Calculated properties

formula  symmetry  case  theory  remark  peak energy of the highest impurity–vacancy exchange step, measured from the most strongly bound impurity–vacancy pair [eV]
Au (gold)  Fm-3m  vacancy-assisted Si migration, substitutional on the Au site, paired with V_Au  optB86b-vdW on r2SCAN geometries  not checked against measurements  0.02